Simulation summary

Crystal; Space group; Case; Method; Remark; Result
Ni4Cu3Al; I4/mmm; -; DFT-PBEsol; -; mean atomic volume 11.0 Å³ per atom
trigonal Na3InCl6; -; (0001) surface, film thickness 6.2 Å; GW (G₀W₀@PBE); -; calculated band gap 7.56 eV
BaCd2; Imma; (110) surface, film thickness 11.0 Å; HSE12; -; electron work function 2.86 eV
NbWMo2; Immm; (010) surface, 9.0 Å film; DFT-PBEsol; -; density of electronic states g(E) within roughly 0.2 eV on either side of the Fermi level 0.708 states/eV per atom
Au4CuInSn6; R3; neutral Au vacancy (site 4 of 4), 24-atom cell; MS1; -; density of electronic states g(E) within roughly 0.4 eV on either side of the Fermi level 0.395 states/eV per atom
Nb2VW; P4/mmm; neutral V-on-Nb antisite, 32-atom cell; DFT-HSE06; "not the ground state; doubtful"; density of electronic states g(E) within roughly 0.4 eV on either side of the Fermi level 1.055 states/eV per atom
RbTlBr3; R-3; neutral missing Tl atom (site 1 of 2), 40 atoms/cell; DFT-PBEsol; -; calculated energy of the lowest unoccupied state relative to the highest occupied state 0.000 eV
Au2Cu8Si; C2/m; (100) surface, film thickness 12.7 Å; HISS; -; electron work function 4.52 eV